[LC-ωPBE-D3(BJ)/SMD//B3LYP-D4] aqueous cleavage of the Si-Si bond of SiF-Si at a corner of a ten-atom cage cut from silicon and capped with H, as on a (111) face (a cluster model of silicon) by HF with H3O⁺, 3 further explicit waters, etchant at 1 mol/L, its parts already together, an alternative to the lowest path found, associative path (remark: this method missed its lab check; rough, as a constrained structure stands in for a saddle): largest free energy barrier at 25 °C measured from the reactants or any preceding minimum = 147.1 kJ/mol
[r2SCAN-D4/SMD//B3LYP-D4] OH⁻-mediated Si–Ge bond scission in the SiGe model cluster Si(OH)3-Ge(SiH3)3 in water, 3 further explicit waters, etchant at 1 mol/L, associative path (remark: this method missed its lab check; ωB97M-V's barriers for Ge and SiGe are far above those from measured etch rates): largest free energy barrier at 25 °C measured from the reactants or any preceding minimum = 59.7 kJ/mol, log10 of the Eyring rate constant per bond (s⁻¹) at 25 °C and 1 M etchant = 2.3
[LC-ωPBE-D3(BJ)/SMD//B3LYP-D4] Si cluster model Si(SiH3)3-H undergoing Si-H oxidation by aqueous HO2⁻, 1 further explicit water, etchant at 1 mol/L, multistep oxidation (remark: this method missed its lab check; with so few waters the barrier may be far off): largest free energy barrier at 25 °C measured from the reactants or any preceding minimum = 112.8 kJ/mol, log10 of the Eyring rate constant per bond (s⁻¹) at 25 °C and 1 M etchant = -7.0
[r2SCAN-D4/SMD//B3LYP-D4] HF2⁻-mediated Sc–O bond scission in the Sc2O3 model cluster ScF2(H2O)-OSc(OH)2(H2O) in water, 3 further explicit waters, etchant at 1 mol/L, a path on which the metal first binds the new group (remark: this method missed its lab check; the metal has fewer neighbors than in many solids, so may react far more easily than its film; the metal may hold too few waters; ωB97M-V's barriers on metals are below measured ones; forms with a further bridge, which can be much lower, were left out): largest free energy barrier at 25 °C measured from the reactants or any preceding minimum = 32.8 kJ/mol, log10 of the Eyring rate constant per bond (s⁻¹) at 25 °C and 1 M etchant = 7.1
[LC-ωPBE-D3(BJ)/SMD//B3LYP-D4] the aqueous cleavage of the Al-Sb bond of Al(OH)2(H2O)-SbH2 (a cluster model of AlSb) by acid hydrolysis with H3O⁺, 3 further explicit waters, etchant at 1 mol/L, hydrolysis (remark: this method missed its lab check; the metal has fewer neighbors than in many solids, so may react far more easily than its film; the metal may hold too few waters; ωB97M-V's barriers on metals are below measured ones): largest free energy barrier at 25 °C measured from the reactants or any preceding minimum = 36.5 kJ/mol, log10 of the Eyring rate constant per bond (s⁻¹) at 25 °C and 1 M etchant = 6.4
[ωB97M-V/C-PCM//B3LYP-D4] SiGe oxide etching by OH⁻(aq) (cluster Ge(OH)3-OSiH3, Ge-O bond broken), 4 further explicit waters, etchant at 1 mol/L, an alternative to the lowest path found, associative path (remark: this method missed its lab check): largest free energy barrier at 25 °C measured from the reactants or any preceding minimum = 28.1 kJ/mol
[ωB97M-V/SMD//B3LYP-D4] aqueous oxidation of the Si-H bond of Si(CH3)3-H (a cluster model of hydrogen-rich SiC or SiCO) by HO2⁻, 3 further explicit waters, etchant at 1 mol/L, a second alternative to the lowest path found, multistep oxidation (remark: this method missed its lab check): largest free energy barrier at 25 °C measured from the reactants or any preceding minimum = 113.0 kJ/mol
[LC-ωPBE-D3(BJ)/SMD//B3LYP-D4] combined attack of HF and H3O⁺ on a SiH2(OH)-GeH3 cluster representing SiGe with Si–Ge bond rupture in aqueous medium, 3 further explicit waters, etchant at 1 mol/L, its parts already together, an alternative to the lowest path found, associative path (remark: this method missed its lab check; ωB97M-V's barriers for Ge and SiGe are far above those from measured etch rates): largest free energy barrier at 25 °C measured from the reactants or any preceding minimum = 120.6 kJ/mol
[LC-ωPBE-D3(BJ)/SMD//B3LYP-D4] the aqueous oxidation of the Ge-Si bond of GeH2F-SiH3 (a cluster model of SiGe) by HO2⁻, 3 further explicit waters, etchant at 1 mol/L, multistep oxidation (remark: this method missed its lab check; counts from a minimum that may not be reached; ωB97M-V's barriers for Ge and SiGe are far above those from measured etch rates): largest free energy barrier at 25 °C measured from the reactants or any preceding on- or off-pathway minimum = 65.9 kJ/mol, log10 of the Eyring rate constant per bond (s⁻¹) at 25 °C and 1 M etchant = 1.2
[ωB97M-V/C-PCM//B3LYP-D4] aqueous cleavage of the Si-O bond of Si(CH3)2-O in the ring Si(CH3)2O(SiH2O)3 (a cluster model of a low-k organosilicate) by acid hydrolysis with H3O⁺, 3 further explicit waters, etchant at 1 mol/L, an alternative to the lowest path found, direct path with no adduct (remark: this method missed its lab check; probably too high, as the hydronium must stay beside the bond): largest free energy barrier at 25 °C measured from the reactants or any preceding minimum = 100.4 kJ/mol
[ωB97M-V/SMD//B3LYP-D4] the aqueous cleavage of the Si-Si bond of SiF2-Si on an edge of a ten-atom cage cut from silicon and capped with H, as on a (100) face (a cluster model of silicon) by OH⁻ with N(CH3)4⁺, 3 further explicit waters, etchant at 1 mol/L, its parts already together, associative path (remark: this method missed its lab check; rough, as its top isn't a saddle): largest free energy barrier at 25 °C measured from the reactants or any preceding minimum = 33.9 kJ/mol, per-bond log10 TST rate (rate in s⁻¹) for 1 M preassociated etchant at T = 25 °C = 6.9
[r2SCAN-D4/SMD//B3LYP-D4] the aqueous cleavage of the Ge-N bond of GeF3-NH2 (a cluster model of the oxidised surface of a nitride of Ge) by H3PO4, 3 further explicit waters, etchant at 1 mol/L, an alternative to the lowest path found, associative path (remark: this method missed its lab check; rough, as a constrained structure stands in for a saddle): largest free energy barrier at 25 °C measured from the reactants or any preceding minimum = 90.2 kJ/mol